First-principles data

[DFT-r2SCAN] tin selenide (SnSe2), 2D slab: ionization energy = 6.37 eV
[DFT-PBEsol] TaNbRu2 [P4/mmm]: formation energy = -0.26 eV/atom
[DFT-r2SCAN] strontium copper antimonide (SrCuSb) [P6_3/mmc], neutral vacant Cu site, 24-atom simulation cell, with respect to the elemental phases (remark: doubtful: it includes the strain energy of another functional's geometry): formation energy = 0.24 eV
[HSE06@PBE] brucite MgH2O2 [P-3m1], sheet, 3 layers: computed band gap = 5.03 eV